DFT results

[EAM (force field)] CuTa5 (space group Cmmm): lowest Γ-point phonon frequency excluding acoustic modes (imaginary reported as negative) = 63.06 cm-1
[PBEsol] AlCoMn2 (space group F-43m), +1% axial strain along [001] at fixed cross-section (remark: doubtful): lowest Γ-point phonon frequency excluding acoustic modes (imaginary reported as negative) = 251.0 cm-1
[PBEsol] ZrSrN2 (space group P4/nmm), constrained to the SrTiN2 lattice: lowest Γ-point phonon frequency excluding acoustic modes (imaginary reported as negative) = 115.4 cm-1
[r2SCAN] CuAl2-type FeGe2, [001] axis strained uniaxially by -1.6%: lowest Γ-point phonon frequency excluding acoustic modes (imaginary reported as negative) = 137.1 cm-1